At the PBEsol on HSE06 geometries level, Cu replacing Si (CuSi) in 4H-SiC (4H polytype, charge -1, spin 1, on the hexagonal site of Si, about C3v symmetry, nucleus: C with 4 Si at 1.88 to 1.89 Å, 4.8 Å from the atom with the most spin, mean of 3 alike) (remark: not fully relaxed) shows an isotropic ¹³C hyperfine coupling a of 2.32 MHz, an axial ¹³C hyperfine coupling b (A∥ = a + 2b) of 1.03 MHz and a net spin on the atom (in its Voronoi cell) of 0.018 electrons.